{"compound": "bare W(110)", "system": "tetrakis(dimethylamido)hafnium adsorbed on a full inhibitor layer of (dimethylamino)dimethyl(octyl)silane (bound by SiMe2(nOct)(NMe2) → SiC11H26N* + CH3*; 1.3 per nm²), 1.48 nm² cell", "method": "r2SCAN+rVV10", "smallest adsorbate–inhibitor H–H separation [Å]": 2.05, "vertical distance of the precursor's Hf above the undisturbed layer's highest heavy atom [Å]": 0.7, "Q_Bader(adsorbate) [e]": 0.01}
{"compound": "Cu (111), bare", "system": "tris(tert-butoxy)(hydroxy)silane adsorbed on a full inhibitor layer of butanethiol (bound by BuSH → C4H9S* + ½ H2; 6.1 per nm²), 1.48 nm² cell", "method": "r2SCAN+rVV10", "smallest adsorbate–inhibitor H–H separation [Å]": 1.91, "vertical distance of the precursor's Si above the undisturbed layer's highest heavy atom [Å]": 3.6, "Q_Bader(adsorbate) [e]": -0.01}
{"compound": "amorphous InGaZnO4 surface bearing 6.9 OH groups per nm²", "system": "bis(ethylcyclopentadienyl)ruthenium adsorbed on a full inhibitor layer of aniline (bound by aniline + OH* → C6H6N* + H2O; 4.3 per nm²), less one molecule per cell,, 1.16 nm² cell", "method": "r2SCAN+rVV10", "remark": "crowded by its periodic images; one patch of a glass that a learned potential made; the slab has a lower form", "smallest adsorbate–inhibitor H–H separation [Å]": 2.02, "vertical distance of the precursor's Ru above the undisturbed layer's highest heavy atom [Å]": 1.3, "Q_Bader(adsorbate) [e]": 0.00}